Calculated properties

crystal	case	theory	remark	result
bare rutile GeO2(110)	etch step *Ge + *OH + HF(g) → *Ge-F + H2O(g) (HF turning OH into H2O; once the site has reacted with 1 HF), 1.07 nm² cell	r²SCAN+rVV10	not checked against measurements; sensitive to the slab's thickness	activation barrier (from the adsorbed state) 0.10 eV; transition-state energy (relative to the separated reactants) -0.55 eV; reverse barrier (from the adsorbed products) 0.09 eV
N at the coincidence interface of Mo(110) with N-terminated wurtzite AlN(000-1)	most stable interstitial site, one solute atom per 0.84 nm², matched at 6:5 surface cells, rotated by 19.5°, AlN strained by 1.4% and -0.6%	DFT-r2SCAN	not checked against measurements; an idealized interface, with no sites tried inside the AlN	segregation energy from an interstitial site in bulk Mo (negative if bound) -1.62 eV
a-SiN:H with 20 at.% H (Si$_{44}$N$_{62}$H$_{26}$ model)	one CH4 molecule, at rest in the lowest-energy site of one cell, centered 1.91 Å from the nearest atom of the pristine glass, shortest H–H contact 1.91 Å	r²SCAN+rVV10	the glass is a bond-switching model	harmonic wavenumber of the guest with the glass held still (7th highest mode) 1360 cm-1; harmonic wavenumber of the guest with the glass held still (8th highest mode) 1330 cm-1; harmonic wavenumber of the guest with the glass held still (9th highest mode) 1310 cm-1; harmonic wavenumber of the guest with the glass held still (10th highest mode) 490 cm-1; harmonic wavenumber of the guest with the glass held still (11th highest mode) 380 cm-1; harmonic wavenumber of the guest with the glass held still (12th highest mode) 330 cm-1
amorphous mixed oxide of indium, gallium and zinc in the atomic proportions 2:1:1	O atom (bonded to 2 In and 2 Ga; 3.54 Å from the defect) at interstitial H (charge -1; as a hydroxyl; nearest metals Ga at 2.4 Å, Zn at 2.5 Å, In at 2.6 Å, Zn at 2.7 Å and Ga at 3.1 Å)	DFT-r2SCAN	not checked against measurements; a learned potential made the glass; metals trap two of the electrons, and in HSE06 such forms are almost never as stable as charge +1; includes a lasting rearrangement of the glass; without the cell's charged background, about 0.2 eV higher per unit of positive charge; with the core hole its sign may differ	initial-state O 1s binding-energy shift (relative to its element's mean in the defect-free film) 0.37 eV; initial-state O 1s binding-energy shift (relative to the same atom without the defect) 0.08 eV
hexafluoroacetylacetone (enol) adsorbed on hydroxylated α-Al2O3(0001), with 15.3 bridging OH per nm²	non-dissociative adsorption, θ = 0.73 nm⁻²	r²SCAN+rVV10	at best metastable, as a reacted form is lower in r2SCAN+rVV10	shortest hydrogen bond (O-H···O, from the surface's H to the acceptor) 2.03 Å; largest change in C-F bond length on adsorption 0.010 Å
wurtzite AlN co-doped with Ca (8.33% of cation sites) and Hf (8.33% of cation sites)	(0001) epitaxial film, +3% biaxial strain, alloy modeled by one Al$_{40}$Ca$_4$Hf$_4$N$_{48}$ SQS	r²SCAN+rVV10	-	mean Born effective charge of Al (perpendicular to c) 2.59 e; mean Born effective charge of Al (along c) 2.77 e; mean Born effective charge of Ca (perpendicular to c) 2.10 e; mean Born effective charge of Ca (along c) 2.33 e; mean Born effective charge of Hf (perpendicular to c) 3.53 e; mean Born effective charge of Hf (along c) 4.27 e
a-InGaZnO$_4$ (low density, 5.24 g/cc)	Ga atom (bonded to 5 O at 1.84 to 2.13 Å), no defects, quench #5	HSE06 on r²SCAN geometries	such values missed their lab check; a learned potential made the glass	quadrupole coupling C_Q of ⁷¹Ga 12.2 MHz
(101) surface of α-cristobalite SiO$_2$ with 4.9 Q³ silanols/nm²	band of the rock of CH3 bonded to N (mixed with the symmetric N-C stretch of CH3 bonded to N; the 5th highest in wavenumber of 5 such; one mode per cell) at the reacting site after the step O-H* + SiMe2(NMe2)2 → O-SiMe(NMe2)2* + CH4, A$_{cell}$ = 1.6 nm²	DFT-PBEsol	not checked against measurements; the product may have lower forms; rough, from few k-points	infrared intensity (per cell, summed over both in-plane directions) 98 km/mol
interstitial H near the interface of Al2O3 on GaN(0001)	2.0 Å into the amorphous Al2O3 from interface 2, the N face, (000-1), of GaN against Al2O3, bonded to 1 O at charge +1, bonded to 2 Al at charge -1	DFT-HSE06	one site in one model; shallow levels aren't counted; its depth differs with its charge	stable charge with the Fermi level at the VBM of GaN 1 e; stable charge with the Fermi level at the CBM of GaN -1 e
bare Ru(0001)	(ethylcyclopentadienyl)(pyrrolyl)ruthenium adsorbed on a full inhibitor layer of acetylacetone (enol) (bound by Hacac → C5H7O2* + ½ H2; 2.5 per nm²), 1.57 nm² cell	r²SCAN+rVV10	-	shortest distance from the molecule's H to an inhibitor's O 2.33 Å; height of the precursor's Ru above the undisturbed layer's top heavy atom 0.0 Å; net Bader charge of the adsorbed molecule 0.00 e
B4 ZnO	point defect Zr$_{\mathrm{Zn}}$, charge state +2, free-carrier scattering neglected, defect concentration 1 × 10²⁰ cm⁻³, directionally averaged	PBEsol (partly with r²SCAN force constants) + T-matrix and Boltzmann transport	the same calculation in r2SCAN missed its lab check on dopants that give free carriers; the defect's scattering is probably a little low; the change in the bonds probably reaches beyond the atoms calculated	lattice thermal conductivity at 200 K 42.7 W/(m K); lattice thermal conductivity at 400 K 22.3 W/(m K); lattice thermal conductivity at 600 K 14.6 W/(m K)
amorphous SiOCN with 11% H (modelled as Si40O40N18C10H14)	reaction Si-N + HCl → Si-Cl + H-N of one molecule with one Si-N bond, at one 1.74 Å bond picked as typical, with the attacked Si bonded to 3 O and 1 N, and the leaving N to 1 H and 2 Si at angles of 107° and 139° to the bond, at the transition state	r²SCAN+rVV10	the glass is a bond-switching model; the attacked bond doesn't fully break	imaginary wavenumber with the rest of the glass held still 829 cm-1; distance from the attacked Si to the leaving N 1.84 Å; distance from the attacked Si to the molecule's Cl 2.78 Å; distance from the molecule's Cl to the transferred H 1.53 Å; distance from the leaving N to the transferred H 1.39 Å